Calculated properties

GeIr2O7 (space group P2_1/c) by r2SCAN+rVV10 => atomic volume 11 A^3/atom
FeNbO2F4 (space group P3m1) by r2SCAN+U+rVV10 => atomic volume 16 A^3/atom
MgBe6C2N2 (space group I4/mmm) by DFT (r2SCAN) => atomic volume 7 A^3/atom
Cu3InO3 (space group P-1) by DFT (r2SCAN) => atomic volume 12 A^3/atom
LaSbS (space group P4/nmm) by rev-vdW-DF2 => atomic volume 26 A^3/atom
Y2ZnNiSe5 (space group Cmc21) by r2SCAN+rVV10 => atomic volume 21 A^3/atom
LiMgTi4V2N8 (space group C222) by DFT (r2SCAN) => atomic volume 9 A^3/atom
Ba3Ni2O5 (space group Pmma) by r2SCAN+U => atomic volume 17 A^3/atom
Ca3LaGaSb4 (space group Pmmm) by DFT (r2SCAN) => atomic volume 31 A^3/atom
Cu2MnHfS4 (space group Pc) by r2SCAN+rVV10 => atomic volume 18 A^3/atom
PtIn2Te5 (space group P6_3mc) by r2SCAN+rVV10 => atomic volume 28 A^3/atom
Hf3V2C2 (space group I4/mmm) by DFT (PBEsol) => atomic volume 14 A^3/atom
TiNiH3 (space group Cmcm) by DFT (r2SCAN) => atomic volume 7 A^3/atom
CoPb (space group P-3) by DFT (r2SCAN) => atomic volume 22 A^3/atom
Ge5OSe4 (space group P21/c) by DFT (r2SCAN) => atomic volume 23 A^3/atom
KW4O12 (space group Im-3m) by DFT (r2SCAN) => atomic volume 13 A^3/atom